Simulation summary

* MgBa2S2Cl2 (I4/mmm): HSE calculated Eg (direct) 3.932 eV
* strontium dicarbide (SrC2) (C2/m): DD-r2SCANH calculated Eg (direct) 5.036 eV